Pd6AuSb [No. 187] by r2SCAN meta-GGA → 400–700 nm absorption cross section per volume of a sphere in water in the small-particle limit 17 μm²/μm³, 700–1350 nm absorption cross section per volume of a sphere in water in the small-particle limit 4.4 μm²/μm³